Computed values

## monoclinic Cd1 Cl6 Ru1 (space group C2/m)
r2SCAN+rVV10 results
electrons per atom (filled shells, Cd 4d): 10
band centre from the valence band top (filled shells, Cd 4d): -7.49 eV
electrons per atom (filled shells, Ru 4d): 6.3
band centre from the valence band top (filled shells, Ru 4d): -3.20 eV
electrons per atom (filled shells, Cl 3p): 5.4
band centre from the valence band top (filled shells, Cl 3p): -2.52 eV

## tetragonal Ir5 La8 Ni1 (space group I-4)
r²SCAN results
electrons per atom (filled shells, La 5d): 2.1
band centre from the Fermi level (filled shells, La 5d): -2.38 eV
electrons per atom (filled shells, La 4f): 0.2
band centre from the Fermi level (filled shells, La 4f): -1.95 eV
electrons per atom (filled shells, Ni 3d): 8.9
band centre from the Fermi level (filled shells, Ni 3d): -1.53 eV

## tetragonal Fr2 Te4 U1 (space group I4/mmm)
r2SCAN+rVV10 results
electrons per atom (filled shells, U 6d): 2.9
electrons per atom (filled shells, U 5f): 2.9
band centre from the Fermi level (filled shells, U 5f): -1.04 eV
electrons per atom (filled shells, Te 5s): 1.7
band centre from the Fermi level (filled shells, Te 5s): -10.27 eV
electrons per atom (filled shells, Te 5p): 4.4

## orthorhombic La2 O5 Zr1 (space group Pnma)
r²SCAN results
electrons per atom (filled shells, La 5d): 1.1
band centre from the valence band top (filled shells, La 5d): -1.95 eV
electrons per atom (filled shells, La 4f): 0.2
band centre from the valence band top (filled shells, La 4f): -0.93 eV
electrons per atom (filled shells, Zr 4d): 1.8
band centre from the valence band top (filled shells, Zr 4d): -2.65 eV

## tetragonal B2 Nb5 Zn1 (space group I4/mcm)
r²SCAN results
electrons per atom (filled shells, Nb 4d): 4.2
band centre from the Fermi level (filled shells, Nb 4d): -1.96 eV
electrons per atom (filled shells, Zn 3d): 9.9
band centre from the Fermi level (filled shells, Zn 3d): -7.09 eV
electrons per atom (filled shells, B 2p): 2.5
band centre from the Fermi level (filled shells, B 2p): -3.11 eV

## tetragonal Pd1 Zr5 (space group P4/mmm)
r²SCAN results
electrons per atom (filled shells, Zr 4d): 3.1
band centre from the Fermi level (filled shells, Zr 4d): -1.47 eV
electrons per atom (filled shells, Pd 4d): 9.2
band centre from the Fermi level (filled shells, Pd 4d): -3.85 eV

## RhPd5In2 (space group Pbam)
r²SCAN results
electrons per atom (filled shells, Rh 4d): 8.4
band centre from the Fermi level (filled shells, Rh 4d): -1.89 eV
electrons per atom (filled shells, Pd 4d): 9.3
band centre from the Fermi level (filled shells, Pd 4d): -2.66 eV
electrons per atom (filled shells, In 5s): 1.1
band centre from the Fermi level (filled shells, In 5s): -6.16 eV

## hexagonal C1 Hf1 Nb1 Sn1 (space group P6<sub>3</sub>mc)
r²SCAN results
electrons per atom (filled shells, Hf 5d): 3.0
electrons per atom (filled shells, Nb 4d): 4.1
band centre from the Fermi level (filled shells, Nb 4d): -3.17 eV
electrons per atom (filled shells, Sn 5s): 1.4
band centre from the Fermi level (filled shells, Sn 5s): -8.04 eV
electrons per atom (filled shells, Sn 5p): 2.7

## LaNi2PN (space group Cmcm)
r²SCAN results
electrons per atom (filled shells, P 3p): 3.7
band centre from the Fermi level (filled shells, P 3p): -4.71 eV
electrons per atom (filled shells, N 2p): 4.0
band centre from the Fermi level (filled shells, N 2p): -2.92 eV

## orthorhombic Mo1 Re1 Ti1 (space group Cmcm)
r²SCAN results
electrons per atom (filled shells, Ti 3d): 2.8
band centre from the Fermi level (filled shells, Ti 3d): -2.03 eV
electrons per atom (filled shells, Mo 4d): 5.2
band centre from the Fermi level (filled shells, Mo 4d): -2.71 eV
electrons per atom (filled shells, Re 5d): 6.0
band centre from the Fermi level (filled shells, Re 5d): -2.48 eV

## Th3PuN6 (space group P-1)
r²SCAN results
electrons per atom (filled shells, Pu 5f): 4.9
band centre from the valence band top (filled shells, Pu 5f): -1.46 eV
electrons per atom (filled shells, N 2p): 3.8
band centre from the valence band top (filled shells, N 2p): -2.15 eV

## tetragonal Cu1 Mo1 Pd6 (space group P4/mmm)
r²SCAN results
electrons per atom (filled shells, Mo 4d): 5.0
band centre from the Fermi level (filled shells, Mo 4d): -3.13 eV
electrons per atom (filled shells, Pd 4d): 9.3
band centre from the Fermi level (filled shells, Pd 4d): -3.04 eV
electrons per atom (filled shells, Cu 3d): 9.8
band centre from the Fermi level (filled shells, Cu 3d): -1.92 eV

## Zr3TaRu4 (space group R-3m)
r²SCAN results
electrons per atom (filled shells, Zr 4d): 2.9
band centre from the Fermi level (filled shells, Zr 4d): -3.30 eV
electrons per atom (filled shells, Ta 5d): 3.7
band centre from the Fermi level (filled shells, Ta 5d): -3.47 eV
electrons per atom (filled shells, Ru 4d): 7.4
band centre from the Fermi level (filled shells, Ru 4d): -3.22 eV

## LaYMg3 (space group Imma)
r²SCAN results
electrons per atom (filled shells, La 5d): 3.0
band centre from the Fermi level (filled shells, La 5d): -1.10 eV
electrons per atom (filled shells, La 4f): 0.1
band centre from the Fermi level (filled shells, La 4f): -0.62 eV
electrons per atom (filled shells, Y 4d): 2.5
band centre from the Fermi level (filled shells, Y 4d): -1.10 eV

## rhombohedral Be2 F8 La1 Rb1 (space group R-3)
r²SCAN results
electrons per atom (filled shells, Rb 4p): 5.9
band centre from the valence band top (filled shells, Rb 4p): -6.43 eV
electrons per atom (filled shells, La 5d): 0.8
band centre from the valence band top (filled shells, La 5d): -3.14 eV
electrons per atom (filled shells, La 4f): 0.2
band centre from the valence band top (filled shells, La 4f): -2.28 eV

## cubic Cu1 In1 Pt1 Rh1 (space group F-43m)
r²SCAN results
electrons per atom (filled shells, In 5s): 1.1
band centre from the Fermi level (filled shells, In 5s): -6.57 eV
electrons per atom (filled shells, In 5p): 2.2
band centre from the Fermi level (filled shells, In 5p): -3.96 eV